First-principles data

crystal & symmetry & system & functional & remark & calculated energy gap [eV] & observed \\
\hline
AgZn$_2$InPo$_4$ & I-4 & NM calculation & DFT-HSE06 & - & 0.00 & - \\
Na$_4$(O$_2$)$_3$ & Cc & - & DFT-HSE06 & - & 1.78 & - \\
Na2SiO3 & Cmc21 & - & DFT-HSE06 & - & 5.81 & - \\
CsLaCdSe$_3$ & Cmcm & - & DFT-HSE06 & - & 3.04 & - \\
Zr4InC2 & Cmcm & - & DFT-r2SCAN & - & 0.00 & - \\
K$_3$GaS$_3$ & P2$_1$/c & - & DFT-HSE06 & - & 3.82 & - \\
Mg$_3$HgS$_4$ & P-43m & - & DFT-HSE06 & - & 3.02 & - \\
CaWN$_3$ & C2/m & - & an optimally tuned hybrid with spin-orbit coupling & - & 1.42 & - \\
stannite-type Cu₂ZnGeS₄ & - & - & an optimally tuned hybrid with spin-orbit coupling & - & 1.79 & band gap = 2.25 eV (stannite, 300 K, direct) \\
Mg$_2$Ga$_2$S$_5$ & P-3m1 & - & DD-RSH-CAM with spin-orbit coupling & - & 2.96 & - \\
HgZn$_3$Se$_4$ & Pmn2$_1$ & - & TASK & - & 1.85 & - \\
SrPbO$_2$ & Pmmn & - & DFT-HSE06 & - & 2.05 & - \\
LiTaTeO$_6$ & P-42$_1$m & - & DFT-HSE06 & - & 3.66 & - \\
Nb$_3$Ga$_2$ & P4/mbm & NM calculation & DFT-r2SCAN & - & 0.00 & - \\
PbZr15O32 & P1 & - & PBE0 & - & 4.79 & - \\
D019 Fe$_3$Ga & - & - & DFT-PBEsol & - & 0.00 & - \\
Ti$_3$SnO$_8$ & P2/m & - & DFT-HSE06 & - & 3.50 & - \\
Ba$_4$Sb$_2$O & I4mm & - & DFT-HSE06 & - & 1.17 & - \\
CuInSnSe$_4$ & I-4 & - & r2SCANh & - & 1.32 & CuInSnSe4 (tetragonal): band gap = 0.71 eV \\
Ho$_3$Al$_5$O$_{12}$ & Ia-3d & - & DFT-HSE06 & 4f levels left out & 6.36 & - \\
KAgZrS$_3$ & Cmcm & - & DD-r2SCANH with spin-orbit coupling & - & 1.93 & - \\
ScRhGe & Pnma & - & r2SCAN+rVV10 & - & 0.00 & - \\
FeNbS$_3$ & P2$_1$/m & - & DFT-HSE06 & - & 0.46 & - \\
chalcopyrite InAlAs$_2$ & - & - & DFT-HSE06 & - & 1.57 & - \\